{"formula": "Ge2HfO8Si", "sg": "Cmmm, orthorhombic", "case": "uniaxially strained by +2.4% along [010]", "xc": "PBEsol", "first-shell Hf bond distance (max.) [Å]": 2.087, "mean lateral strain ε_lat [%]": -0.171}
{"formula": "HfGe2Si3N8", "sg": "Cm", "case": "+1.6% uniaxial strain along [001]", "xc": "PBEsol", "first-shell Hf bond distance (max.) [Å]": 2.128, "mean lateral strain ε_lat [%]": -0.302}